a (1 0 3)-oriented orthorhombic KHg₂ surface (Imma, no. 74) was studied in r²SCAN, where its workfunction equals 2.9 eV. trigonal NaLi₅Zn₃Se₃S₃ (P31m, no. 157) was studied in TASK, where its calculated bandgap equals 3.5 eV. rhombohedral Cu₃TiTe₃I (R3m, no. 160) (temperature: 300, bands: hse06, carriers: electrons, doping: 19) was studied in perturbation theory (r²SCAN), where its high-frequency dielectric constant used as input to AMSET equals 8.5. Within r²SCAN+rVV10, KMgHF2 (P-3m1) is found to have a calculated bandgap of 5.5 eV. cubic CsScP₂Se₆ (P2₁3, no. 198) was studied in an independent-particle absorption spectrum (r²SCAN+rVV10, shifted to HSE06's gap) (remark: by direct transitions alone, 0.47 eV above the indirect gap), where its absorption onset (α = 1 μm⁻¹) equals 2.02 eV. Sr2La3B24H4 (I4/mmm) was studied in r²SCAN, where its formation energy equals -0.6 eV atom⁻¹. Within r²SCAN+U, V2W2O11 (C2/m) (remark: without LO-TO splitting) is found to have a maximum zone-center phonon frequency (no LO-TO splitting) of 1005 1/cm. Within MPB, on r²SCAN with the gap of HSE06, monoclinic LaBiMgSiO₆ (P2₁, no. 4) (gap: HSE06) is found to have a minimum wavelength for anomalous GVD in a waveguide of 595 nm. The (103) surface of chalcopyrite ZnSnP2 (I-42d) was studied in r²SCAN, where its surface energy per unit area equals 0.9 J m⁻². trigonal ZnAlON (P3m1, no. 156) (temperature: 300, grain: 20) was studied in Boltzmann equation in PET-MAD, on a structure that the potential relaxed and DFT didn't, where its direction-averaged lattice thermal conductivity at 300 K from the phonon BTE with a machine-learning interatomic potential equals 43.97 W m-1 K-1, its phonon thermal conductivity in the direction of highest conductivity at 300 K from Boltzmann transport calculations with an ML potential equals 54.03 W m-1 K-1, its LTC in the most thermally resistive direction at 300 K from the phonon Boltzmann equation with MLIP force constants equals 23.87 W m-1 K-1, its κph anisotropy ratio (max/min, 300 K, MLFF + BTE) equals 2.26, its κL,avg (300 K, isotopically pure, BTE, MLIP) equals 46.50 W m-1 K-1 and its mean frequency-normalised phonon linewidth at 300 K from MLIP-based Boltzmann transport equals 0.74 %. CuBe2BS4 (I-4) was studied in HSEsol, where its net magnetization equals 0.0 Bohr magnetons per atom. triclinic CsLiBe₂I₃BrCl₂ (P1, no. 1) was studied in r²SCAN, where its clamped-ion permittivity ε∞ computed with the r2SCAN functional equals 3.14.